compound; symmetry; case; functional; remark; result
NbC; Fm-3m; interstitial rhenium (Re_i) diffusion; RPBE on r2SCAN geometries; "not checked against measurements; the ideal crystal is unstable in this method"; "migration barrier in all three dimensions 0.79 eV; transition-state solution energy of Re, highest saddle, vs. elemental bulk Re 9.71 eV"
the reaction MoHCp(CO)3* → MoHCp(CO)2* + CO* on Mo(110) precovered with 11.4 H per nm²; -; 1.75 nm² cell; harmonic transition-state theory on optB88-vdW//rev-vdW-DF2; "the same calculation in rev-vdW-DF2 missed its lab check on clean surfaces' barriers; the saddle has no imaginary mode on a rigid slab; DFT didn't follow the whole path; the saddle is mainly another motion than the bond's breaking; may be too fast, as any rise to the separated fragments isn't counted"; log10 of the unblocked reaction probability per gas-surface encounter at 300 °C (no blocking by the layer) 0.0
dissociation of [Bi(C6H4O2)(H2O)3]⁺ into [Bi(C6H4O2)(OH)(H2O)2] and H⁺ in aqueous solution; -; ligand, in any protonation state: catecholate; PBE0-D3(BJ)/SMD//B3LYP-D4 with 12 explicit outer waters; "the same calculation in ωB97M-V/SMD missed its lab check; the method's mean absolute error on like measurements is 2.2 log units"; pKa (25 °C) 2.7
alpha-Ga2O3; R-3c; point defect Ni_Ga, q = -1, S = 2/2, without phonon–carrier scattering, orientational average; PBEsol (partly with r2SCAN force constants) + T-matrix and Boltzmann transport; "the same calculation in r2SCAN missed its lab check on dopants that give free carriers; the defect's scattering is probably a little low; leaves out scattering by the defect's spin or reorientation"; threshold defect concentration (10% decrease in lattice thermal conductivity κ_lat, 300 K) 6.5e+20 per cm³
gaseous BH2(OMe); -; name: methoxyborane; binary-encounter-Bethe (BEB) theory on G0W0 levels//ωB97X-D3(BJ); not checked against measurements; "total electron-impact ionization cross section Q_ion(12 eV) 0.0230 Å²; total electron-impact ionization cross section Q_ion(15 eV) 0.543 Å²; total electron-impact ionization cross section Q_ion(20 eV) 2.00 Å²; total electron-impact ionization cross section Q_ion(30 eV) 4.41 Å²; total electron-impact ionization cross section Q_ion(50 eV) 6.52 Å²; total electron-impact ionization cross section Q_ion(70 eV) 7.06 Å²"
Al(CH3)2Cl* → Al(CH3)2* + Cl* on Al-precovered Al/Co-terminated CoAl(110) (14.3 Al/nm²); -; surface cell area 0.91 nm²; r2SCAN+rVV10//rev-vdW-DF2; "the same calculation in rev-vdW-DF2 missed its lab check on clean surfaces' barriers; the slab's lower magnetic state isn't used; the clean surface's value is doubtful; further bonds break past the saddle; the top lies below the separated reactants or products"; change in apparent activation energy relative to the clean surface, both measured from the gas phase 0.17 eV
Si substituting for C near the interface of nitrided SiO2 with 4H-SiC(11-20); -; interface 2, 2.1 Å deep in SiC (4H polytype), site with Si coordination number 4; HSE; "one site in one model; this method missed its lab check"; "thermodynamic charge-state transition energy (+1/0) measured from the valence band top of amorphous SiO2 2.88 eV; trap depth below the conduction band of amorphous SiO2, +1/0 transition 4.60 eV"
amorphous In-Ga oxide (In:Ga = 1:5); -; Ga atom (bonded to 4 O at 1.82 to 1.86 Å), defect-free, quenched sample 3; r²SCAN; "such values missed their lab check; a learned potential made the glass"; "⁷¹Ga C_Q -14.8 MHz; electric field gradient asymmetry parameter 0.64"
bare Pt(111); -; "O atom (in O2; bonded to O, and to 2 Pt of the surface) of reacted O3 (split into O2 (on Pt) and O (on Pt)), coverage 0.94 per nm²"; r2SCAN+rVV10; other products may be lower; "d_O-O 1.39 Å; min. O-Pt bond length (to surface) 2.12 Å; max. O-Pt bond length (adsorbate-substrate) 2.14 Å; height relative to the topmost heavy atom of the surface before adsorption 1.6 Å"
TaC; Fm-3m; Cu randomly substituted for Ta, 24% of Ta sites, equivalent to 12.0 per 100 total lattice sites; LDA on PBEsol geometries; not fully relaxed; density of states at the Fermi level 0.38 states/(eV atom)
clean aluminum (111) surface; -; ordered monolayer of the alkyne C10H18 (R-C≡CH → RCC* + ½ H2, R = octyl), areal density 3.63 nm⁻², 1-molecule supercell; optB88-vdW on rev-vdW-DF2 geometries; "not checked against measurements; a thicker slab binds a little more weakly"; energy change per molecule on reaction of the gas with the uncoated surface (negative if energy is released) -1.42 eV
amorphous HfO2 on monolayer WS2; -; "O atom (bonded to 2 Hf at 1.96 Å with an angle of 138°; 3.0 Å from the defect's centre; 1.7 Å into the amorphous HfO2 from the interface) at an O dangling bond (backed by one Hf) with F in place of the O (charge 0; 1.5 Å into the amorphous HfO2 from the interface) in a stack"; r2SCAN ΔSCF on HSE06+D3(BJ) geometries; "atoms' shifts narrowly missed their lab check; one small model of the interface"; O 1s core-level shift (CLS) referenced to the same atom in the defect-free cell -0.23 eV